First-principles data

1. La1 O12 Sc4 Y3 (space group Pm, no. 6): Slack's formula on r2SCAN's elastic constants lattice thermal conductivity at 300 K by Slack's formula 9.1 W/(m K)
2. As3 Be2 Ge2 P1 (space group C2, no. 5): Slack's formula on r2SCAN's elastic constants lattice thermal conductivity at 300 K by Slack's formula 21.7 W/(m K)
3. lithium zirconium nitride (space group P-3m1, no. 164): Slack's formula on r2SCAN's elastic constants lattice thermal conductivity at 300 K by Slack's formula 80.0 W/(m K)
4. Cu3 O6 V1 (space group Cmc2$_1$, no. 36): Slack's formula on r2SCAN+U's elastic constants lattice thermal conductivity at 300 K by Slack's formula 2.16 W/(m K)
5. HgAl2Te4 (space group I-4): Slack's formula on r2SCAN's elastic constants lattice thermal conductivity at 300 K by Slack's formula 2.7 W/(m K)
6. Ga1 N2 Sc1 (space group Pna2$_1$, no. 33): Slack's formula on r2SCAN's elastic constants lattice thermal conductivity at 300 K by Slack's formula 4.3 W/(m K)
7. B1 Nb1 O4 (space group I4$_1$/amd, no. 141): Slack's formula on r2SCAN's elastic constants lattice thermal conductivity at 300 K by Slack's formula 31.4 W/(m K)
8. P4 Ru1 Si4 (space group P1, no. 1): Slack's formula on r2SCAN's elastic constants lattice thermal conductivity at 300 K by Slack's formula 39.9 W/(m K)
9. Ca2ZnO3 (space group P-3m1): Slack's formula on r2SCAN's elastic constants lattice thermal conductivity at 300 K by Slack's formula 5.4 W/(m K)
10. HfS2 (space group Pnma): Slack's formula on r2SCAN's elastic constants lattice thermal conductivity at 300 K by Slack's formula 1.3 W/(m K)
11. hübnerite (manganese tungstate): Slack's formula on r2SCAN+U's elastic constants lattice thermal conductivity at 300 K by Slack's formula 3.7 W/(m K)
12. Be4 Cd1 Te5 (space group I-4m2, no. 119): Slack's formula on r2SCAN's elastic constants lattice thermal conductivity at 300 K by Slack's formula 5.1 W/(m K)
13. Cd4 Mn1 Te5 (space group I-4, no. 82): Slack's formula on r2SCAN's elastic constants lattice thermal conductivity at 300 K by Slack's formula 0.8 W/(m K)
14. Ag2B2SeS3 (space group C2): Slack's formula on r2SCAN's elastic constants lattice thermal conductivity at 300 K by Slack's formula 1.69 W/(m K)
15. ZnIn2SnO6 (space group Ibca): Slack's formula on r2SCAN's elastic constants lattice thermal conductivity at 300 K by Slack's formula 2.4 W/(m K)
16. Al4TiO8 (space group C2/m): Slack's formula on r2SCAN's elastic constants lattice thermal conductivity at 300 K by Slack's formula 19.95 W/(m K)
17. silver orthovanadate (space group C2/c, no. 15): Slack's formula on r2SCAN's elastic constants lattice thermal conductivity at 300 K by Slack's formula 0.2 W/(m K)